Calculated properties

Compound; Case; Theory; Remark; ΔΔE_ads vs. clean surface (positive = weaker binding) [eV]
CH2CHCH2-precovered (6.3 nm⁻²), Si-terminated CoSi2(111) with adsorbed SiHCl2; 1.12 nm² surface supercell; RPBE//rev-vdW-DF2; "the same calculation in rev-vdW-DF2 missed its lab check on clean surfaces; the surface itself rearranges; an adsorbed state may be short-lived; the search may have missed a lower arrangement of the layer; it binds differently on the clean surface"; 2.01
MoOF4 on Mo(110) with 8.0 preadsorbed O atoms per nm²; 1.12 nm² surface supercell; optB88-vdW//rev-vdW-DF2; "the same calculation in rev-vdW-DF2 missed its lab check on clean surfaces; the layer rearranges into a higher form than its reference, and a lower one may exist; it may split as it lands"; 1.41
NH2 adsorbed on Ru(0001) precovered with 1.3 dmbd per nm²; 1.59 nm² cell, dmbd: 2,3-dimethylbutadiene; RPBE//rev-vdW-DF2; "the same calculation in rev-vdW-DF2 missed its lab check on clean surfaces; the clean surface's cell may differ in width"; 0.13
Me-amd adsorbed on Al/Ni-terminated NiAl(110) precovered with 4.9 CN per nm²; 1.64 nm² cell, Me-amd: N,N'-dimethylacetamidinate; optB88-vdW//rev-vdW-DF2; "the same calculation in rev-vdW-DF2 missed its lab check on clean surfaces; the clean surface's cell may differ in width"; -0.44
TiI4 adsorbed on the Cl-precovered Si-terminated C54-TiSi2(111) surface (10.3 Cl/nm²); 1.36 nm² surface supercell; optB88-vdW//rev-vdW-DF2; "the same calculation in rev-vdW-DF2 missed its lab check on clean surfaces; the surface itself rearranges; the layer rearranges into a lower form than its reference; it may split as it lands; an adsorbed state may be short-lived; the layer has a lower arrangement that the search missed; may include a further rebuilding of the surface; it binds differently on the clean surface"; 0.65
Rh(C2H4)2Cp adsorbed on Rh(111) precovered with 5.7 NH per nm²; 1.57 nm² cell; r2SCAN+rVV10//rev-vdW-DF2; "the same calculation in rev-vdW-DF2 missed its lab check on clean surfaces; the slab's lower magnetic state isn't used; it binds differently on the clean surface"; 0.72
Cu(hfac)2 adsorbed on Al-terminated θ-CuAl2(001) precovered with 15.9 Al per nm²; 1.83 nm² cell, hfac: hexafluoroacetylacetonate; optB88-vdW//rev-vdW-DF2; "the same calculation in rev-vdW-DF2 missed its lab check on clean surfaces; it may split as it lands; it binds differently on the clean surface"; 1.59
Al(C2H5)3 adsorbed on (111)-oriented, Al/Sc-terminated Al3Sc after prior adsorption of 6.9 Cl atoms per nm²; 1.16 nm² surface supercell; rev-vdW-DF2; "this method missed its lab check on clean surfaces; it binds differently on the clean surface"; 0.65
Ir(MeCp)(chd) adsorbed on Ir(111) precovered with 1.2 (MeCp) per nm²; 1.61 nm² cell, chd: 1,3-cyclohexadiene; r2SCAN+rVV10//rev-vdW-DF2; "the same calculation in rev-vdW-DF2 missed its lab check on clean surfaces; it binds differently on the clean surface"; 0.48
H adsorbed on the Ni/Si-terminated NiSi(111) surface with 13.0 preadsorbed Si atoms per nm²; 1.54 nm² surface supercell; optB88-vdW//rev-vdW-DF2; "the same calculation in rev-vdW-DF2 missed its lab check on clean surfaces; the search may have missed a lower arrangement of the layer; the clean surface's cell may differ in width"; 0.02
HCl adsorbed on Co/Si-terminated CoSi(100) precovered with 8.5 Cl per nm²; 1.17 nm² cell; r2SCAN+rVV10//rev-vdW-DF2; "the same calculation in rev-vdW-DF2 missed its lab check on clean surfaces; the surface itself rearranges; the slab's lower magnetic state isn't used; it binds differently on the clean surface"; 0.34
N(CH3)2(ads) on Si-terminated t-MoSi2(112) with preadsorbed Si (15.7 nm⁻²); 1.65 nm² surface supercell; optB88-vdW//rev-vdW-DF2; "the same calculation in rev-vdW-DF2 missed its lab check on clean surfaces; the surface itself rearranges; the layer rearranges into a lower form than its reference; the search may have missed a lower arrangement of the layer; the layer is metastable; the clean surface's cell may differ in width"; -0.82
SiH3CH3 adsorbed on Si-terminated IrSi(011) (axes b < a < c) precovered with 3.2 (Cp) per nm²; 1.57 nm² surface supercell; RPBE//rev-vdW-DF2; "the same calculation in rev-vdW-DF2 missed its lab check on clean surfaces; it may split as it lands; the clean surface's cell may differ in width"; 0.04